rs-MgO (16-f.u. supercell, 8 Mg replaced with Cd), one quasi-random cell, stress-free, space group P1, pseudocubic axes a ≤ b ≤ c, single domain at 0 K and fixed strain by DFT (PBEsol) (remark: the same calculation in r2SCAN+rVV10 missed its lab check; the gap is narrow, which makes responses unsure; r2SCAN+rVV10 misses the rise in permittivity seen in real (Be,Mg)O films) -> directionally averaged static relative permittivity εr 24.1, static dielectric constant ε0 in the a direction 22.6, static dielectric constant along b 23.3, εc(0) 26.4